{"formula": "Mo₃Sb₄AsTe₂", "sg": "I4/mmm", "case": "wavelength: 2000", "xc": "HSE06", "refractive index n at 2000 nm from the HSE06 band structure": 4.44, "birefringence Δn (λ = 2000 nm, HSE06 bands)": 0.021}